First-principles data

Hole carriers in monoclinic GeIn2Se4 in C2/m, #12 was studied in r²SCAN+SOC (remark: The undoped crystal's own electrons and holes change the coefficient by 10 μV/K or more up to 10¹⁹ per cm³ at 600 K and up to 10²⁰ at 900 K, and the second set's often at heavier doping and lower temperature too. Those values, of which some even have their sign reversed, hang on the gap, and on giving electrons and holes the same relaxation time. r2SCAN usually makes a gap too narrow. HSE06 gives these bands a gap of 0.56 eV), where its (S²σ/τ)_max at room temperature equals 13 ×10¹⁰ W/(m K² s), its (S²σ/τ)_max at T = 600 K equals 38 ×10¹⁰ W/(m K² s) and its (S²σ/τ)_max at T = 900 K equals 62 ×10¹⁰ W/(m K² s).

Within r²SCAN+SOC, hole carriers in orthorhombic S3Sb4Se3 in Pmc21, #26 (remark: The undoped crystal's own electrons and holes change the coefficient by 10 μV/K or more up to 10¹⁸ per cm³ at 900 K, and the second set's often at heavier doping and lower temperature too. Those values hang on the gap, and on giving electrons and holes the same relaxation time. r2SCAN usually makes a gap too narrow. HSE06 gives these bands a gap of 1.40 eV) is found to have a S at carrier concentration 1e+18 cm⁻³ and T = 300 K of 607 uV/K, a S at carrier concentration 1e+19 cm⁻³ and T = 300 K of 409 uV/K, a S at carrier concentration 1e+20 cm⁻³ and T = 300 K of 215 uV/K and a S at carrier concentration 1e+21 cm⁻³ and T = 300 K of 51 uV/K.

Within DFT (r2SCAN), LuSF in R-3m is found to have a vibrational Helmholtz energy A_vib at 50 K of 40 meV per atom, a vibrational Helmholtz energy A_vib at 100 K of 37 meV per atom, a vibrational Helmholtz energy A_vib at 200 K of 21 meV per atom, a vibrational Helmholtz energy A_vib at 298 K of -4 meV per atom, a vibrational Helmholtz energy A_vib at 600 K of -124 meV per atom and a vibrational Helmholtz energy A_vib at 1000 K of -341 meV per atom.

Within HSE06+SOC, hole carriers in tetragonal In2MoO6 in P42/mnm, #136 is found to have a S at carrier concentration 1e+18 cm⁻³ and T = 300 K of 579 uV/K, a S at carrier concentration 1e+19 cm⁻³ and T = 300 K of 382 uV/K, a S at carrier concentration 1e+20 cm⁻³ and T = 300 K of 194 uV/K and a S at carrier concentration 1e+21 cm⁻³ and T = 300 K of 60 uV/K.